Formula, Space group, Case, Method, Electronic DOS in a window of about ±0.4 eV centered on the Fermi energy [states/eV per atom]
CN₅Nb₆, No. 187, "P(N) center (site 2 of 3), substituted fraction x = 1/20", HSE06, 0.219
As₂BaSb, No. 12, "In(Sb) center, substituted fraction x = 1/8", PBEsol, 0.232